crystal, symmetry, case, method, remark, electronic DOS in a window of about ±0.2 eV centered on the Fermi energy [states/eV per atom]
BiIn4, "C2/m, #12", -, PBEsol+D3(BJ), -, 0.462
InAg2Mg2, "P4/mbm, #127", "(1 0 0) face, 7.5 Å thick", r2SCAN+SOC, doubtful, 0.368
Ga8Pd6Mg, -, "thin film exposing the (10-11) face, thickness ≈ 12 Å, indices referred to the ordered cell, In substituted for the outermost Ga", HSE06, -, 0.240
Ni2YSb2, -, "thin film exposing the (100) face, thickness ≈ 9 Å, indices referred to the ordered cell, Cu substituted for the outermost Ni", r2SCAN, -, 0.513
Hf5CN4, C2/m, "(100) surface, 18.5 Å film", HSE06, -, 0.219
In2La6Sb, "P-62m, #189", "(10-10) face, 15.1 Å thick", LDA, -, 1.516
VNb4C5, "C2/m, #12", -, HSE06, -, 0.301
AlInAu3, "P21/m, #11", "(0 1 0) face, 4.3 Å thick", LDA, -, 0.466